First-principles data

SrPb5Te6 (C2/m), at 3 GPa
functional: PBEsol
remark: without LO-TO splitting
ω_max(Γ): 142 cm⁻¹